First-principles data

formula & space group & functional & remark & ΔHf [eV atom⁻¹] \\
\hline
triclinic Sr2Si3GeO10 & P-1, No. 2 & vdW-DF-cx & doubtful: it includes the strain energy of another functional's geometry & -2.82 \\